First-principles data

Task: estimate the r2SCAN+U+rVV10 result for tetragonal Cs2VCl6 (I4/mmm, tetragonal) (remark: the magnetic order is undecided).
Answer: max. atomic moment 0.97 μB, μ_0M_s 0.05 T and ferromagnetic stabilization energy relative to the lowest competing magnetic order 0.0 meV per magnetic atom

Task: estimate the DFT (r2SCAN) result for orthorhombic RbKVO3 (Cmcm, orthorhombic) (remark: the magnetic order is undecided).
Answer: max. atomic moment 0.75 μB, μ_0M_s 0.11 T and ferromagnetic stabilization energy relative to the lowest competing magnetic order 0.0 meV per magnetic atom

Q: What does r2SCAN+U+rVV10 give for orthorhombic Cr2VO6 (Pna2_1, orthorhombic)?
A: The max. atomic moment is 2.13 μB, the μ_0M_s is 0.67 T and the ferromagnetic stabilization energy relative to the lowest competing magnetic order is 25 meV per magnetic atom.

Q: What does DFT-PBE give for KCr2O4 (P21/m)?
A: The max. atomic moment is 2.07 μB, the μ_0M_s is 0.61 T, the magnitude of the spin polarization at the Fermi level is 100 % and the ferromagnetic stabilization energy relative to the lowest competing magnetic order is 0.0 meV per magnetic atom.

Task: estimate the DFT (r2SCAN) result for monoclinic LiMn4O5 (C2/m, monoclinic).
Answer: max. atomic moment 3.93 μB, μ_0M_s 0.00 T, magnitude of the spin polarization at the Fermi level 0.0 % and ferromagnetic stabilization energy relative to the lowest competing magnetic order -76 meV per magnetic atom

Q: What does r2SCAN+rVV10 give for tetragonal manganese nickel nitride (P4/nmm, tetragonal)?
A: The max. atomic moment is 3.54 μB, the μ_0M_s is 0.00 T, the magnitude of the spin polarization at the Fermi level is 0.0 % and the ferromagnetic stabilization energy relative to the lowest competing magnetic order is -162 meV per magnetic atom.

Q: What does DFT (r2SCAN) give for BaMnPF (P4/nmm)?
A: The max. atomic moment is 3.85 μB, the μ_0M_s is 0.00 T and the ferromagnetic stabilization energy relative to the lowest competing magnetic order is -499 meV per magnetic atom.

Q: What does r2SCAN+U give for AgMn3O6 (P2/m)?
A: The max. atomic moment is 3.29 μB, the μ_0M_s is 0.84 T and the ferromagnetic stabilization energy relative to the lowest competing magnetic order is 2 meV per magnetic atom.

Task: estimate the r2SCAN+U result for K2CoI3Br2 (P-4) (remark: the magnetic order is undecided).
Answer: max. atomic moment 2.60 μB, μ_0M_s 0.10 T and ferromagnetic stabilization energy relative to the lowest competing magnetic order 0.0 meV per magnetic atom

Q: What does r2SCAN+rVV10 give for VIBr2 (C2/c)?
A: The max. atomic moment is 1.85 μB, the μ_0M_s is 0.19 T, the magnitude of the spin polarization at the Fermi level is 100 % and the ferromagnetic stabilization energy relative to the lowest competing magnetic order is 9 meV per magnetic atom.

Q: What does DFT (r2SCAN) give for SrLaTiO4 (I4mm)?
A: The max. atomic moment is 0.53 μB, the μ_0M_s is 0.00 T, the magnitude of the spin polarization at the Fermi level is 0.0 % and the ferromagnetic stabilization energy relative to the lowest competing magnetic order is -6 meV per magnetic atom.

Q: What does DFT (r2SCAN) give for monoclinic Cu2O(SeO4) (C2/m, monoclinic)?
A: The max. atomic moment is 0.64 μB, the μ_0M_s is 0.00 T and the ferromagnetic stabilization energy relative to the lowest competing magnetic order is -17 meV per magnetic atom.